Formula & Symmetry & Theory & Remark & Average sound velocity v_m [km/s] & max. P-wave velocity V_P over all directions [km/s] & Minimum sound velocity over all directions [km/s] & Characteristic acoustic impedance of the polycrystalline material [MRayl] & κ_min (Cahill, 300 K) [W/(m·K)] \\
\hline
Ca5Ta4O15 & P-3c1 & DFT (r2SCAN) & - & 4.01 & 6.89 & 3.38 & 41.9 & 1.18 \\
Cu5O2(AsO4)2 & P-1, triclinic & r2SCAN+U & - & 3.10 & 7.43 & 2.12 & 28.4 & 1.06 \\
BaSnP & P4/nmm, tetragonal & DFT (r2SCAN) & metallic, and in good metals electrons carry most of the heat & 1.53 & 4.80 & 0.86 & 16.3 & 0.35 \\
Al2GeTe & I-42d, tetragonal & DFT (r2SCAN) & - & 3.18 & 5.31 & 2.37 & 19.8 & 0.62 \\
BaTa2O6 & Pbam, orthorhombic & DFT (r2SCAN) & - & 3.20 & 7.45 & 2.00 & 42.8 & 0.97 \\
Ni3Ge2 & R-3m & DFT (r2SCAN) & metallic, and in good metals electrons carry most of the heat & 3.35 & 5.87 & 2.80 & 46.4 & 1.02 \\
weberite Ca2Sb2O7 & - & r2SCAN+U & - & 4.78 & 7.84 & 4.02 & 38.4 & 1.29 \\
YCuTe2 & P2/m, monoclinic & DFT (r2SCAN) & - & 2.10 & 3.97 & 1.23 & 21.5 & 0.43 \\